Task: estimate the PET-OMAD-S (machine-learned potential) result for Sn_In in InPS2Se2 (space group P1) (1/6 substitution).
Answer: ΔE_sub 0.7 eV

Task: estimate the TM result for Mo substituting for Si in hexagonal WSi2 (space group P6222) (1 in 18) (remark: doubtful: it includes the strain energy of another functional's geometry).
Answer: ΔE_sub 2.7 eV

Task: estimate the r²SCAN result for In substituting for Ge (next to 1 Ga and 2 Ge) in Ca3Ga2Ge4 (space group C2/m) (1 in 12).
Answer: ΔE_sub 0.3 eV

Q: What does r²SCAN give for Ni_Au (site 2 of 4) in Au9AgIn2 (space group P4/mmm) (1/18 substitution)?
A: The ΔE_sub is 0.2 eV.

Task: estimate the HSE06+D3(BJ) result for Bi_Se (site 2 of 3) in HfPt2S3Se3 (space group P3m1) (1/12 substitution) (remark: doubtful: it includes the strain energy of another functional's geometry).
Answer: ΔE_sub 2.8 eV

Q: What does r²SCAN give for Mn substituting for Cu in Ti3Cu2O (space group P4132) (1 in 8) (remark: doubtful: the cells may be in different spin or electronic states, so their differences needn't come from the stated change)?
A: The ΔE_sub is -0.1 eV.

Q: What does SevenNet-0 (machine-learned potential) give for Zn_Mn in MnAu5Al (space group P4/mmm) (1/4 substitution)?
A: The ΔE_sub is -0.3 eV.

Q: What does vdW-DF give for Zr substituting for Ti in TiRh5 (space group Cmmm) (1 in 6) (remark: doubtful: it includes the strain energy of another functional's geometry)?
A: The ΔE_sub is -0.1 eV.

Task: estimate the PBEsol result for Ta_Mg (4-fold site) in magnesium orthosilicate (Mg2SiO4) (space group Cmc2_1) (1/12 substitution).
Answer: ΔE_sub 4.9 eV

Task: estimate the r²SCAN result for Cl substituting for S in NiAs-type NbS (space group P63/mmc) (1 in 18).
Answer: ΔE_sub 1.7 eV

Q: What does PET-OMat-S (machine-learned potential) give for a vanadium-for-Sn substitution in NiAs-type SnCu (1/16 substitution)?
A: The ΔE_sub is 1.6 eV.

Task: estimate the r2SCAN+D3(BJ)-ATM result for Zr substituting for Ti in Ti2Mo2Ru (space group I4/mmm) (1 in 10).
Answer: ΔE_sub 0.5 eV

Task: estimate the MACE-MPA-0 (machine-learned potential) result for Cu_Ni in NiGa5 (space group I4/mcm) (1/4 substitution).
Answer: ΔE_sub 1.0 eV

Q: What does r²SCAN give for Ca_Cu in auricupride (AuCu3) (1/24 substitution)?
A: The ΔE_sub is 0.1 eV.

Task: estimate the PBEsol result for Sn_P (site 3 of 3) in ordered Ga0.6Al0.4P (space group C2) (1/15 substitution).
Answer: ΔE_sub 2.4 eV

Task: estimate the PBEsol result for Cu_Ni in SrRuNiSi2 (space group I-4m2) (1/5 substitution).
Answer: ΔE_sub 0.9 eV